DFT results

matlockite (PbFCl), neutral interstitial lead (Pbᵢ), 24-atom cell | HSE06@PBE (remark: doubtful) | calculated gap between the highest occupied and lowest unoccupied levels 1.066 eV
Ga₄P₂AsSb (P3m1, #156), substitutional mercury on the gallium site (Hg_Ga) (next to 1 As and 3 P), 25% Hg | DFT (PBE) | calculated gap between the highest occupied and lowest unoccupied levels 0.000 eV
Ta₂Nb₄AsP₅ (Cm, #8), neutral arsenic on the phosphorus site (As_P) (site 2 of 5), 36-atom cell | optB86b-vdW | calculated gap between the highest occupied and lowest unoccupied levels 0.000 eV
SiGe (P3m1, #156), substitutional phosphorus on the germanium site (P_Ge) (site 1 of 3), 1 in 12 | DFT (PBEsol) | calculated gap between the highest occupied and lowest unoccupied levels 0.000 eV
SnSiO₄ (C222₁, #20), substitutional fluorine on the oxygen site (F_O) (site 1 of 2), 1 in 16 | HSE06 hybrid DFT | calculated gap between the highest occupied and lowest unoccupied levels 1.855 eV | total spin magnetic moment of the cell 1 μB | maximum local spin moment 0.451 μB
rhombohedral graphite (carbon) | HSE06 hybrid DFT | calculated gap between the highest occupied and lowest unoccupied levels 0.070 eV
BAl₃P₂As₂ (P3m1, #156), neutral phosphorus on the aluminum site (P_Al) (next to 4 As), 32-atom cell | r2SCAN meta-GGA | calculated gap between the highest occupied and lowest unoccupied levels 0.000 eV
potassium tetrachloropalladate (P4/mmm, #123) | PBE0@PBE | calculated gap between the highest occupied and lowest unoccupied levels 3.754 eV
Mg₄SeTe₃ (Cm, #8), neutral vacant selenium site (Va_Se), 32-atom cell | HSE06@PBE | calculated gap between the highest occupied and lowest unoccupied levels 1.824 eV
barium aluminum tantalate (P4/mmm, #123), neutral vacant barium site (Va_Ba), 40-atom cell | r2SCAN meta-GGA | calculated gap between the highest occupied and lowest unoccupied levels 0.000 eV
Ga₃As₂Sb (Cm, #8), neutral vacant gallium site (Va_Ga) (site 1 of 6), 36-atom cell | DFT (PBEsol) | calculated gap between the highest occupied and lowest unoccupied levels 0.000 eV
W₂Mo₂S₇Te (P3m1, #156), neutral vacant molybdenum site (Va_Mo) (next to 3 S and 3 Te), 36-atom cell | DFT (PBE) | calculated gap between the highest occupied and lowest unoccupied levels 0.000 eV
marcasite iron(II) disulfide, neutral vacant iron site (Va_Fe), 24-atom cell | WC | calculated gap between the highest occupied and lowest unoccupied levels 0.000 eV
MoSTe (P3̄m1, #164), substitutional nitrogen on the sulfur site (N_S), under -0.8% of biaxial strain in the (0001) plane (on the ordered crystal's own axes), 1 in 8 | HSE03 | calculated gap between the highest occupied and lowest unoccupied levels 0.000 eV
InGaSe2 (P63mc), P substituting for Se (next to 3 Ga), under -1.5% of biaxial strain in the (0001) plane, 25% P | LDA (VWN) | calculated gap between the highest occupied and lowest unoccupied levels 0.000 eV
In4P2AsSb (R3m), Sn substituting for In (next to 3 P and 1 Sb), 6.25% Sn | r2SCAN meta-GGA | calculated gap between the highest occupied and lowest unoccupied levels 0.000 eV